| formula | symmetry | case | method | remark | result |
|---|---|---|---|---|---|
| a-Si3N4 slab terminated by NH2 (4.3 nm⁻²) and NH (4.3 nm⁻²) | - | inhibitor layer of imidazole (bound by imidazole → C3H3N2* + H*, opening a bond of the surface), 1.16 nm² surface unit cell | rev-vdW-DF2//r2SCAN+rVV10 | r2SCAN+rVV10 missed its lab check on layers' densities and losses; one more molecule would fit; one patch of a glass that a learned potential made; sensitive to the site; the slab has a lower form; this layer may not form | saturated surface coverage, with filling stopped when sites run out or the energy gain per further molecule is more than 0.7 eV below that of the first 1.7 molecules per nm² |
| gas-phase dissociative ionization e⁻ + nPrOH → CH3CH2CHOH⁺ + H + 2 e⁻ | - | parent molecule: 1-propanol | ωB97M-V//ωB97X-D3(BJ) | - | thermodynamic threshold energy at 0 K 10.43 eV |
| hafnium zirconium oxide (HfZrO4) | Pc | F_O–V_O, polar orthorhombic phase, Hf and Zr in alternate (001) planes, charge 0, spin 1/2, on the O site with 2 Hf and 1 Zr at a mean 2.11 Å and the O site with 2 Hf and 2 Zr at a mean 2.19 Å, about C1 symmetry, nucleus: O with 2 Hf at 2.03 to 2.13 Å and 1 Zr at 2.17 Å, 5.0 Å from the atom with the most spin | r2SCAN on HSE06 geometries | - | CQ(¹⁷O) 1.46 MHz; Voronoi spin population of the atom 0.007 electrons |
| gaseous InCl3(PH3) | - | name: trichloro(phosphine)indium | ωB97M-V without VV10//ωB97X-D3(BJ) | not checked against measurements | static isotropic electronic polarizability α_iso 15.8 Å³ |
| unimolecular decomposition MoClBr⁻ → Br⁻ + MoCl in vacuum | - | - | ωB97M-V//ωB97X-D3(BJ) | not checked against measurements | D(0 K) 2.50 eV |
| gas-phase reaction Al(CH3)2Br → Al(CH3)Br + CH3 | - | - | r2SCAN+rVV10//PBE0-D3(BJ) | not checked against measurements | heat of reaction, ΔH, at 298 K 317.9 kJ/mol |
| the reaction CH3C(O)CHC(CH2)O* → CH3CCHC(CH2)O* + O* on Sc/Si-terminated ScSi(010) (axes c < a < b) | - | - | rev-vdW-DF2 | the surface itself rearranges | dTS(C-O), breaking bond 1.96 Å; modulus of the imaginary harmonic frequency of the transition structure on a rigid slab 374 cm^-1; net Bader charge on the adsorbate in the activated complex -2.52 e; zero-point energy correction to the forward activation energy -0.08 eV |
| InGaZnO4 (amorphous, quench rate = 3 K/ps) | - | O atom (bonded to 1 In, 1 Ga and 2 Zn at 1.93 to 2.20 Å), defect-free, melt-quenched sample 2 | r2SCAN with semicore states | such values missed their lab check; a learned potential made the glass | ¹⁷O quadrupole coupling C_Q (eQV_zz/h) 2.04 MHz |